Simulation summary

formula & symmetry & functional & result \\
\hline
BaCaCdBr$_{6}$ (barium calcium cadmium bromide) & P-31c, no. 163 & r2SCAN+rVV10 & Ba 5p PDOS per atom integrated over occupied states 6.0; Ba 5p-band center vs. VBM (occupied states) -11.11 eV; Cd 4d PDOS per atom integrated over occupied states 10; Cd 4d-band center vs. VBM (occupied states) -6.73 eV; Br 4p PDOS per atom integrated over occupied states 5.7; Br 4p-band center vs. VBM (occupied states) -0.98 eV \\
YInSi & Cmcm & r2SCAN meta-GGA & spectral width of the indefinite-permittivity range 0.00 eV; interband ε$_{2}$ averaged over 800–2500 nm 43 \\